Task: estimate the r²SCAN result for a monoclinic BeAl2SiN4(230) slab (Pc, no. 7) (remark: may be polar).
Answer: surface energy σ 2.3 J/m2

Q: What does r²SCAN give for a hexagonal KNi2Ga9(11-21) slab (P-62m, no. 189) (spin polarisation off)?
A: The surface energy σ is 0.7 J/m2.

Task: estimate the r²SCAN result for a trigonal CaSiTeO6(2-1-12) slab (P312, no. 149).
Answer: surface energy σ 1.2 J/m2

Q: What does r2SCAN+rVV10 give for the (013) surface of Sr4N2Cl5 (Immm)?
A: The surface energy σ is 0.5 J/m2.

Task: estimate the r2SCAN+rVV10 result for a monoclinic HgTeSe2(201) slab (C2/m, no. 12).
Answer: surface energy σ 0.3 J/m2

Task: estimate the r²SCAN result for a lithium niobate-type MgTiO3(10-14) slab (remark: may be polar).
Answer: surface energy σ 2.6 J/m2

Q: What does r²SCAN give for the (30-1) surface of La5Ni2Cu5 (C2/m) (no spin)?
A: The surface energy σ is 0.9 J/m2.

Q: What does r²SCAN give for an orthorhombic Fe2Sc2Te5(021) slab (Cmc21, no. 36)?
A: The surface energy σ is 0.2 J/m2.